gas-phase reaction Si(NMe2)3(NEt2) → SiH(NMe2)3 + EtN=CHMe by transition-state theory on ωB97M-V//PBE0-D3(BJ) (remark: not checked against measurements) -> log10 of the HPL rate constant k∞ in s⁻¹ at 200 °C -22.0, log10 of the HPL rate constant k∞ in s⁻¹ at 300 °C -15.9, log10 of the HPL rate constant k∞ in s⁻¹ at 400 °C -11.6
the gas-phase reaction SnMe3(NHEt) → SnMe3(NH2) + C2H4 by transition-state theory on ωB97M-V//PBE0-D3(BJ) (remark: not checked against measurements) -> log10 of the HPL rate constant k∞ in s⁻¹ at 200 °C -15.4, log10 of the HPL rate constant k∞ in s⁻¹ at 300 °C -10.4, log10 of the HPL rate constant k∞ in s⁻¹ at 400 °C -6.9
gas-phase reaction GaH2Et → GaH + C2H6 by transition-state theory on PBE0-D3(BJ) (remark: not checked against measurements) -> log10 of the HPL rate constant k∞ in s⁻¹ at 200 °C -11.5, log10 of the HPL rate constant k∞ in s⁻¹ at 300 °C -7.2, log10 of the HPL rate constant k∞ in s⁻¹ at 400 °C -4.2
gas-phase reaction SnH3(NiPr2) → SnH2 + HNiPr2 by transition-state theory on PBE0-D3(BJ) (remark: not checked against measurements) -> log10 of the HPL rate constant k∞ in s⁻¹ at 200 °C -5.8, log10 of the HPL rate constant k∞ in s⁻¹ at 300 °C -2.5, log10 of the HPL rate constant k∞ in s⁻¹ at 400 °C -0.1
the gas-phase reaction GeH3(NEt2) → GeH4 + EtN=CHMe by transition-state theory on ωB97M(2)//PBE0-D3(BJ) (remark: not checked against measurements) -> log10 of the HPL rate constant k∞ in s⁻¹ at 200 °C -21.7, log10 of the HPL rate constant k∞ in s⁻¹ at 300 °C -15.5, log10 of the HPL rate constant k∞ in s⁻¹ at 400 °C -11.2
the gas-phase reaction GaH2(OEt) → GaH3 + MeCHO by transition-state theory on ωB97M(2)//PBE0-D3(BJ) (remark: not checked against measurements; the saddle lies below the separated products) -> log10 of the HPL rate constant k∞ in s⁻¹ at 200 °C -1.3, log10 of the HPL rate constant k∞ in s⁻¹ at 300 °C 1.2, log10 of the HPL rate constant k∞ in s⁻¹ at 400 °C 3.0
the gas-phase reaction SnCl3(NHEt) → SnCl3(NH2) + C2H4 by transition-state theory on PBE0-D3(BJ) (remark: not checked against measurements) -> log10 of the HPL rate constant k∞ in s⁻¹ at 200 °C -15.4, log10 of the HPL rate constant k∞ in s⁻¹ at 300 °C -10.3, log10 of the HPL rate constant k∞ in s⁻¹ at 400 °C -6.7
gas-phase reaction TaHI4 → TaI3 + HI by transition-state theory on CCSD(T)//ωB97M-V (remark: not checked against measurements; the saddle lies below the separated products; the products need a change of spin) -> log10 of the HPL rate constant k∞ in s⁻¹ at 200 °C -11.2, log10 of the HPL rate constant k∞ in s⁻¹ at 300 °C -6.9, log10 of the HPL rate constant k∞ in s⁻¹ at 400 °C -3.8
gas-phase reaction InH2(NEt2) → InH2(NHEt) + C2H4 by transition-state theory on ωB97M(2)//PBE0-D3(BJ) (remark: not checked against measurements) -> log10 of the HPL rate constant k∞ in s⁻¹ at 200 °C -17.3, log10 of the HPL rate constant k∞ in s⁻¹ at 300 °C -11.9, log10 of the HPL rate constant k∞ in s⁻¹ at 400 °C -8.1
gas-phase reaction B(NiPr2)3 → B(NHiPr)(NiPr2)2 + propene by transition-state theory on r²SCAN-D4//PBE0-D3(BJ) (remark: not checked against measurements) -> log10 of the HPL rate constant k∞ in s⁻¹ at 200 °C -17.1, log10 of the HPL rate constant k∞ in s⁻¹ at 300 °C -11.7, log10 of the HPL rate constant k∞ in s⁻¹ at 400 °C -7.8
gas-phase reaction GaH2(NEtMe) → GaH + HNEtMe by transition-state theory on ωB97M(2)//PBE0-D3(BJ) (remark: not checked against measurements) -> log10 of the HPL rate constant k∞ in s⁻¹ at 200 °C -15.0, log10 of the HPL rate constant k∞ in s⁻¹ at 300 °C -10.1, log10 of the HPL rate constant k∞ in s⁻¹ at 400 °C -6.6
gas-phase reaction InCl2(OtBu) → InCl2(OH) + Me2C=CH2 by transition-state theory on CCSD(T)//PBE0-D3(BJ) (remark: not checked against measurements) -> log10 of the HPL rate constant k∞ in s⁻¹ at 200 °C -12.3, log10 of the HPL rate constant k∞ in s⁻¹ at 300 °C -7.6, log10 of the HPL rate constant k∞ in s⁻¹ at 400 °C -4.3